Calculated properties

Eu2AlSiO6 (I4/mmm); r2SCAN (remark: the magnetic order is undecided); saturation magnetic polarisation Js: 1.50 T; absolute value of the spin polarization at EF: 100 %; min(E_non-FM) − EFM: 3 meV per magnetic atom